Calculated properties

DFT-r2SCAN run on GaZnPd6Ba2 (#12) finished: interband ε2 (3 eV) = 12, interband ε2 (5 eV) = 4.3
DFT-r2SCAN run on MnWB (#51) finished: states at the Fermi level = 0.44 per eV per atom